Computed values

r²SCAN run on Ti2W(01-11) (space group P-3m1) finished: surface energy = 2.25 J/m²
r²SCAN run on Ag2GeHgS2Se2 (space group P1) finished: binding energy of a hydrogen-like donor = 7.6 meV, orbital radius of a hydrogen-like donor = 64.9 Å, static permittivity that screens a point charge = 14.5